* monoclinic Mg$_{2}$Mn$_{2}$S$_{3}$Se (space group Cm, #8): HSE06 lattice constant a 6.958 Å, lattice constant b 4.050 Å, lattice constant c 13.44 Å, density 2.972 g/cm³, mean distance to the nearest neighbour 2.454 Å, β of the conventional cell 100.0 °